First-principles data

We ran DFT (LDA) on B2NSb in P-6m2, #187 (remark: without LO-TO splitting) and found that its top optical phonon is 1096 cm⁻¹.